With HSE06@PBE, we obtain for an atomically thin sheet of BiSbTe3 an electron affinity of 4.25 eV. With EAM (force field), we obtain for Pt6CuAl [P4/mmm] (remark: without LO-TO splitting) a highest-frequency Γ mode without LO–TO splitting of 277 cm⁻¹. With PBE+U, we obtain for Sr2RhVO6 [Fm-3m] a ΔEf of -2.50 eV atom⁻¹. With revPBE, we obtain for BiScO3 (bismuth scandate) [Pm-3m] a theoretical smallest valence-to-conduction band gap at the same k-point of 1.107 eV.